{"compound": "bare TiN(100) surface", "system": "GaCl3 adsorbed, 1.16 nm² cell", "method": "transition-state theory on optB88-vdW//r2SCAN+rVV10", "remark": "not checked against measurements; the adsorbed molecule has a nearly broken bond", "Arrhenius activation energy of molecular desorption (250 °C) [eV]": 3.45, "log10 of the rate constant of molecular desorption in s⁻¹ (150 °C)": -25.0, "log10 of the rate constant of molecular desorption in s⁻¹ (250 °C)": -17.1, "log10 of the rate constant of molecular desorption in s⁻¹ (350 °C)": -11.8, "log10 of the rate constant of molecular desorption in s⁻¹ (450 °C)": -8.0}
{"compound": "non-crystalline Si3N4 with 4.3 surface NH2 and 4.3 surface NH per square nanometer", "system": "Mo(C6H6)2 adsorbed, 1.16 nm² cell", "method": "transition-state theory on optB88-vdW//r2SCAN+rVV10", "remark": "not checked against measurements; a structure isn't fully relaxed; one patch of a glass that a learned potential made; the slab has a lower form", "Arrhenius activation energy of molecular desorption (250 °C) [eV]": 0.81, "log10 of the rate constant of molecular desorption in s⁻¹ (150 °C)": 7.1, "log10 of the rate constant of molecular desorption in s⁻¹ (250 °C)": 8.9, "log10 of the rate constant of molecular desorption in s⁻¹ (350 °C)": 10.2, "log10 of the rate constant of molecular desorption in s⁻¹ (450 °C)": 11.0}
{"compound": "hydroxylated monoclinic ZrO2(-111) facet bearing 4.5 bridging OH groups per square nanometer", "system": "MoCl5 adsorbed on a full inhibitor layer of aniline (bound by aniline + OH* → C6H6N* + H2O; 2.3 per nm²), less one molecule per cell,, 1.33 nm² cell", "method": "transition-state theory on rev-vdW-DF2//r2SCAN+rVV10", "remark": "not checked against measurements; with estimated vibrations", "Arrhenius activation energy of molecular desorption (400 °C) [eV]": 1.93, "log10 of the rate constant of molecular desorption in s⁻¹ (250 °C)": -0.8, "log10 of the rate constant of molecular desorption in s⁻¹ (400 °C)": 3.3, "log10 of the rate constant of molecular desorption in s⁻¹ (550 °C)": 5.9}
{"compound": "Co(0001) (clean surface)", "system": "HfCl4 adsorbed on a full inhibitor layer of aniline (bound by aniline → C6H6N* + ½ H2; 2.0 per nm²), 1.47 nm² cell", "method": "transition-state theory on rev-vdW-DF2//r2SCAN+rVV10", "remark": "not checked against measurements; the inhibitors move aside, over an unknown barrier; with estimated vibrations", "Arrhenius activation energy of molecular desorption (250 °C) [eV]": 1.73, "log10 of the rate constant of molecular desorption in s⁻¹ (150 °C)": -3.1, "log10 of the rate constant of molecular desorption in s⁻¹ (250 °C)": 0.9, "log10 of the rate constant of molecular desorption in s⁻¹ (350 °C)": 3.5}
{"compound": "Ru(0001) (clean surface)", "system": "bis(ethylcyclopentadienyl)ruthenium adsorbed on a full inhibitor layer of trichloro(propyl)silane (bound by Si(nPr)Cl3 → SiC3H7Cl* + 2 Cl*; 1.3 per nm²), less one molecule per cell,, 1.57 nm² cell", "method": "transition-state theory on r2SCAN+rVV10", "remark": "not checked against measurements; with estimated vibrations", "Arrhenius activation energy of molecular desorption (250 °C) [eV]": 3.10, "log10 of the prefactor of molecular desorption in s⁻¹ (250 °C)": 18.5, "log10 of the rate constant of molecular desorption in s⁻¹ (150 °C)": -18.5, "log10 of the rate constant of molecular desorption in s⁻¹ (250 °C)": -11.4, "log10 of the rate constant of molecular desorption in s⁻¹ (350 °C)": -6.6}
{"compound": "amorphous SiO2 film surface with an areal OH density of 4.1/nm²", "system": "tris(acetylacetonato)ruthenium adsorbed on a full inhibitor layer of acetic acid (bound by AcOH + OH* → C2H3O2* + H2O; 3.4 per nm²), less one molecule per cell,, 1.45 nm² cell", "method": "transition-state theory on r2SCAN+rVV10", "remark": "not checked against measurements; crowded by its periodic images; one patch of a glass that a learned potential made; the slab has a lower form; with estimated vibrations", "Arrhenius activation energy of molecular desorption (250 °C) [eV]": 1.10, "log10 of the prefactor of molecular desorption in s⁻¹ (250 °C)": 19.3, "log10 of the rate constant of molecular desorption in s⁻¹ (150 °C)": 6.2, "log10 of the rate constant of molecular desorption in s⁻¹ (250 °C)": 8.7, "log10 of the rate constant of molecular desorption in s⁻¹ (350 °C)": 10.4}
{"compound": "amorphous TiO2 film surface with an areal OH density of 4.1/nm²", "system": "HfCl4 adsorbed on a full inhibitor layer of ethanol (bound by EtOH + OH* → C2H5O* + H2O; 4.1 per nm²), less one molecule per cell,, 1.46 nm² cell", "method": "transition-state theory on ωB97M-V//r2SCAN+rVV10", "remark": "not checked against measurements; one patch of a glass that a learned potential made; with estimated vibrations", "Arrhenius activation energy of molecular desorption (250 °C) [eV]": 2.20, "log10 of the rate constant of molecular desorption in s⁻¹ (150 °C)": -8.4, "log10 of the rate constant of molecular desorption in s⁻¹ (250 °C)": -3.4, "log10 of the rate constant of molecular desorption in s⁻¹ (350 °C)": 0.0}
{"compound": "bare W(110)", "system": "bis(cyclopentadienyl)dimethylhafnium adsorbed on a full inhibitor layer of bis(dimethylamino)dimethylsilane (bound by SiMe2(NMe2)2 → SiC4H12N* + C2H6N*; 1.3 per nm²), less one molecule per cell,, 1.48 nm² cell", "method": "transition-state theory on r2SCAN+rVV10", "remark": "not checked against measurements; with estimated vibrations", "Arrhenius activation energy of molecular desorption (250 °C) [eV]": 2.07, "log10 of the prefactor of molecular desorption in s⁻¹ (250 °C)": 20.3, "log10 of the rate constant of molecular desorption in s⁻¹ (150 °C)": -4.3, "log10 of the rate constant of molecular desorption in s⁻¹ (250 °C)": 0.4, "log10 of the rate constant of molecular desorption in s⁻¹ (350 °C)": 3.6}
{"compound": "amorphous Ta2O5 film surface with an areal OH density of 4.7/nm²", "system": "H2O adsorbed on a full inhibitor layer of aniline (bound by aniline + OH* → C6H6N* + H2O; 3.9 per nm²), 1.27 nm² cell", "method": "transition-state theory on ωB97M-V//r2SCAN+rVV10", "remark": "r2SCAN+rVV10 missed its lab check on layers' densities and losses; one patch of a glass that a learned potential made; the slab has a lower form", "Arrhenius activation energy of molecular desorption (250 °C) [eV]": 0.75, "log10 of the rate constant of molecular desorption in s⁻¹ (150 °C)": 7.1, "log10 of the rate constant of molecular desorption in s⁻¹ (250 °C)": 8.8, "log10 of the rate constant of molecular desorption in s⁻¹ (350 °C)": 10.0, "log10 of the rate constant of molecular desorption in s⁻¹ (450 °C)": 10.8}
{"compound": "amorphous Al2O3 film surface with an areal OH density of 7.2/nm²", "system": "CF3COOH adsorbed, 1.11 nm² cell", "method": "transition-state theory on HSE06-D3(BJ)//r2SCAN+rVV10", "remark": "not checked against measurements; one patch of a glass that a learned potential made; the slab has a lower form", "Arrhenius activation energy of molecular desorption (250 °C) [eV]": 1.24, "log10 of the rate constant of molecular desorption in s⁻¹ (150 °C)": 3.5, "log10 of the rate constant of molecular desorption in s⁻¹ (250 °C)": 6.3, "log10 of the rate constant of molecular desorption in s⁻¹ (350 °C)": 8.2, "log10 of the rate constant of molecular desorption in s⁻¹ (450 °C)": 9.6}
{"compound": "Pt(111) (clean surface)", "system": "tricarbonyl(trimethylenemethane)ruthenium adsorbed on a full inhibitor layer of (dimethylamino)trimethylsilane (bound by SiMe3(NMe2) → SiC5H14N* + ½ H2; 1.8 per nm²), less one molecule per cell,, 1.67 nm² cell", "method": "transition-state theory on optB88-vdW//r2SCAN+rVV10", "remark": "not checked against measurements; with estimated vibrations", "Arrhenius activation energy of molecular desorption (250 °C) [eV]": 3.52, "log10 of the rate constant of molecular desorption in s⁻¹ (150 °C)": -23.1, "log10 of the rate constant of molecular desorption in s⁻¹ (250 °C)": -15.0, "log10 of the rate constant of molecular desorption in s⁻¹ (350 °C)": -9.6}
{"compound": "amorphous HfO2 film surface with an areal OH density of 6.7/nm²", "system": "bis(cyclopentadienyl)dimethylhafnium adsorbed on a full inhibitor layer of aniline (bound by aniline + OH* → C6H6N* + H2O; 4.2 per nm²), less one molecule per cell,, 1.19 nm² cell", "method": "transition-state theory on optB88-vdW//r2SCAN+rVV10", "remark": "not checked against measurements; one patch of a glass that a learned potential made; with estimated vibrations", "Arrhenius activation energy of molecular desorption (250 °C) [eV]": 0.85, "log10 of the rate constant of molecular desorption in s⁻¹ (150 °C)": 7.6, "log10 of the rate constant of molecular desorption in s⁻¹ (250 °C)": 9.6, "log10 of the rate constant of molecular desorption in s⁻¹ (350 °C)": 10.9}
{"compound": "model ruthenium native oxide, disordered RuO2 on Ru(0001), OH density 3.8 per nm²", "system": "HfCl4 adsorbed on a full inhibitor layer of acetic acid (bound by AcOH + OH* → C2H3O2* + H2O; 3.8 per nm²), less one molecule per cell,, 1.57 nm² cell", "method": "transition-state theory on optB88-vdW//r2SCAN+rVV10", "remark": "not checked against measurements; a better pose may have been missed; its electronic state is in doubt; one patch of a glass that a learned potential made; the reference layer relaxed to a lower form; with estimated vibrations", "Arrhenius activation energy of molecular desorption (250 °C) [eV]": 1.61, "log10 of the rate constant of molecular desorption in s⁻¹ (150 °C)": -0.5, "log10 of the rate constant of molecular desorption in s⁻¹ (250 °C)": 3.2, "log10 of the rate constant of molecular desorption in s⁻¹ (350 °C)": 5.7}
{"compound": "Cu(111) (clean surface)", "system": "HfCl4 adsorbed on a full inhibitor layer of iodoethane (bound by EtI → C2H5* + I*; 2.7 per nm²), 1.48 nm² cell", "method": "transition-state theory on optB88-vdW//r2SCAN+rVV10", "remark": "not checked against measurements; the inhibitors move aside, over an unknown barrier; with estimated vibrations", "Arrhenius activation energy of molecular desorption (250 °C) [eV]": 0.45, "log10 of the rate constant of molecular desorption in s⁻¹ (150 °C)": 11.5, "log10 of the rate constant of molecular desorption in s⁻¹ (250 °C)": 12.5}
{"compound": "Co native oxide surface model: wurtzite CoO(0001), 5.7 OH/nm², all bridging", "system": "MoCl5 adsorbed on a full inhibitor layer of butanethiol (bound by BuSH + OH* → C4H9S* + H2O; 5.7 per nm²), less one molecule per cell,, 1.40 nm² cell", "method": "transition-state theory on rev-vdW-DF2//r2SCAN+rVV10", "remark": "not checked against measurements; it binds more strongly between the inhibitors; its electronic state is in doubt; rates may be too high at low temperature; the adsorbed precursor has a lower state, perhaps behind a barrier; the adsorbed precursor is ionized, so this holds only at about one per cell; this method nearly closes the oxide's gap; with estimated vibrations", "Arrhenius activation energy of molecular desorption (400 °C) [eV]": 0.81, "log10 of the rate constant of molecular desorption in s⁻¹ (250 °C)": 8.5, "log10 of the rate constant of molecular desorption in s⁻¹ (400 °C)": 10.3, "log10 of the rate constant of molecular desorption in s⁻¹ (550 °C)": 11.4}
{"compound": "Mo(110) (clean surface)", "system": "MoCl5 adsorbed on a full inhibitor layer of imidazole (bound by imidazole → C3H3N2* + ½ H2; 5.9 per nm²), 1.54 nm² cell", "method": "transition-state theory on rev-vdW-DF2//r2SCAN+rVV10", "remark": "not checked against measurements; each molecule is taken to wait as the bound ion; the adsorbed precursor is ionized, so this holds only at about one per cell; with estimated vibrations", "Arrhenius activation energy of molecular desorption (400 °C) [eV]": 3.09, "log10 of the rate constant of molecular desorption in s⁻¹ (250 °C)": -13.0, "log10 of the rate constant of molecular desorption in s⁻¹ (400 °C)": -6.3, "log10 of the rate constant of molecular desorption in s⁻¹ (550 °C)": -2.1}
{"compound": "amorphous WO3 with an OH density of 4.1 nm⁻², as a model of native W oxide", "system": "MoOCl4 adsorbed, 1.46 nm² cell", "method": "transition-state theory on r2SCAN+rVV10", "remark": "not checked against measurements; one patch of a glass that a learned potential made", "Arrhenius activation energy of molecular desorption (250 °C) [eV]": 0.87, "log10 of the prefactor of molecular desorption in s⁻¹ (250 °C)": 17.1, "log10 of the rate constant of molecular desorption in s⁻¹ (150 °C)": 6.7, "log10 of the rate constant of molecular desorption in s⁻¹ (250 °C)": 8.7, "log10 of the rate constant of molecular desorption in s⁻¹ (350 °C)": 10.0, "log10 of the rate constant of molecular desorption in s⁻¹ (450 °C)": 11.0}
{"compound": "Si0.5Ge0.5(100)-(2×1) slab with one Cl adsorbed on each atom of the surface dimers", "system": "SiH4 adsorbed, 1.22 nm² cell", "method": "transition-state theory on optB88-vdW//r2SCAN+rVV10", "remark": "not checked against measurements; one random arrangement of the alloy", "Arrhenius activation energy of molecular desorption (250 °C) [eV]": 0.08, "log10 of the rate constant of molecular desorption in s⁻¹ (150 °C)": 12.1, "log10 of the rate constant of molecular desorption in s⁻¹ (250 °C)": 12.3, "log10 of the rate constant of molecular desorption in s⁻¹ (350 °C)": 12.4, "log10 of the rate constant of molecular desorption in s⁻¹ (450 °C)": 12.4}
{"compound": "AlN(0001), with NH2 on three in four of the top Al atoms and NH3 on the rest", "system": "(dimethylamino)trimethylsilane adsorbed, 1.00 nm² cell", "method": "transition-state theory on r2SCAN+rVV10", "remark": "not checked against measurements; the polar slab has an unscreened field", "Arrhenius activation energy of molecular desorption (250 °C) [eV]": 0.51, "log10 of the prefactor of molecular desorption in s⁻¹ (250 °C)": 17.4, "log10 of the rate constant of molecular desorption in s⁻¹ (150 °C)": 11.2, "log10 of the rate constant of molecular desorption in s⁻¹ (250 °C)": 12.4}